First-principles data

| Crystal | Symmetry | Theory | Mean interatomic distance between titanium and its 16 nearest neighbouring atoms [Å] |
|---|---|---|---|
| Zr2TiCo6P6 | #69 | r²SCAN | 2.877 |